compound & space group & system & method & calculated minimum direct band gap [eV] \\
\hline
In2GaSb2As & Cm, no. 8 & (010) face, film 6.7 angstroms in thickness & HSE06+D3(BJ) & 1.252 \\
alpha-cristobalite-like CO2 & - & (100) face, film 8.0 angstroms in thickness & PBE0@PBE & 7.302 \\